According to SCAN+rVV10, MgV2S4 [Fd-3m, #227] (two-up, two-down spin sequence) has a magnetic moment of 0.0 μB per atom.
At the LDA level, Ta3Nb2CrC6 [P3m1, #156] (-4.5% [1-100] uniaxial strain) shows a magnetic moment of 0.1 μB per atom.
At the HSEsol level, SrCoPdO6 [P-31m, #162] shows a magnetic moment of 0.1 μB per atom.
According to vdW-DF, SrCuMnGe2 [I-4m2] has a magnetic moment of 0.7 μB per atom.
At the LDA level, CrFe3 [R-3m, #166] shows a magnetic moment of 1.4 μB per atom.
According to optPBE-vdW, Nb4W2CoNi [R-3m] has a magnetic moment of 0.1 μB per atom.
At the HSE level, CeAg3Sb2 [P-3m1, #164] shows a magnetic moment of 0.2 μB per atom.
At the r²SCAN level, neptunium(IV) fluoride [I41/amd, #141] shows a magnetic moment of 0.6 μB per atom.
According to HSE, Pb2CrWO6 [Fm-3m, #225] has a magnetic moment of 0.2 μB per atom.
According to GGA-PBEsol, Ti3Fe4 [I4/mmm, #139] (with the lattice vectors of Mn3Fe4) has a magnetic moment of 0.6 μB per atom.
At the PBEsol+U level, DyAuPb [F-43m, #216] shows a magnetic moment of 1.6 μB per atom.
At the HSE level, Sn2Cr3S8 [C2/m, #12] shows a magnetic moment of 0.7 μB per atom.
According to GGA-PBEsol, Rb2CrCl2Br2 [I4/mmm, #139] (ferromagnetic (110) planes stacked antiferromagnetically) has a magnetic moment of 0.0 μB per atom.
At the HSE level, cobaltous oxide [F-43m, #216] (tetrahedral spin order) shows a magnetic moment of 0.0 μB per atom.
According to HSE, Na2LiMnH6 [P-3m1, #164] has a magnetic moment of 0.2 μB per atom.
According to GGA-PBEsol, CoNiPt2 [Pmm2] has a magnetic moment of 0.8 μB per atom.
At the PBEsol+SOC level, UCu2P2 [P-3m1] (+2.25% biaxial strain in the (10-10) plane, other dimensions held) shows a magnetic moment of 0.4 μB per atom.
At the HSE level, NiCuIr [Imma, #74] (under 4.5 GPa pressure) shows a magnetic moment of 0.6 μB per atom.
According to vdW-DF-cx, Ca2FePbO6 [I4/m] (remark: not the ground state) has a magnetic moment of 0.2 μB per atom.
According to LDA, BaFeSeO6 [P312] has a magnetic moment of 0.2 μB per atom.
According to GGA-PBEsol, WNi7 [Fm-3m, #225] has a magnetic moment of 0.1 μB per atom.
According to MS-PBEl, RbCuCrTe2 [I-4m2, #119] has a magnetic moment of 0.8 μB per atom.
According to GGA-PBEsol, Ba2UCoS6 [Fm-3m, #225] has a magnetic moment of 0.1 μB per atom.
According to GGA-PBEsol, ZrMnGe [I4/mmm, #139] (+1.5% [001] uniaxial strain) has a magnetic moment of 0.6 μB per atom.